gas-phase reaction GaMe3(NHMe2) → GaMe3 + HNMe2 | a collision-limit estimate on PBE0-D3(BJ) (remark: not checked against measurements) | log10(k∞,max/s⁻¹) at 200 °C 9.6 | log10(k∞,max/s⁻¹) at 300 °C 11.0 | log10(k∞,max/s⁻¹) at 400 °C 12.1
gas-phase ion-pair formation e⁻ + TeH(NMe2) → Te(NMe2)⁺ + H⁻ + e⁻ | PBE0-D3(BJ)//ωB97X-D3(BJ) (remark: not checked against measurements) | thermochemical threshold Eth(0 K) 9.32 eV